Computed values

compound  symmetry  functional  calculated band gap [eV]
MnCo  No. 221  r2SCAN meta-GGA  0.00
K<sub>4</sub>CdSbAs  No. 160  r2SCAN meta-GGA  1.03
V<sub>2</sub>MoO<sub>5</sub>  No. 15  HSE06 hybrid DFT  1.47
NaHgAs  No. 186  r²SCAN+rVV10  0.00